interstitial O in amorphous InGaZnO4 (cooled at 3 K/ps) (charge 0, as a peroxide ion, with O bonded to Ga at 1.93 Å, Ga at 1.94 Å, and O bonded to In at 2.25 Å, Zn at 2.38 Å) was studied in r²SCAN (remark: a learned potential made the glass), where its O-O bond length equals 1.486 Å, its highest harmonic wavenumber of the defect's atoms, with the host held equals 865 cm-1 and its mean Bader charge of that O equals -0.72 e.